First-principles data

formula; method; magnetic moment enhancement for a volume increase of 1% [%]
D019 Fe3Ga; r2SCAN meta-GGA; 0.65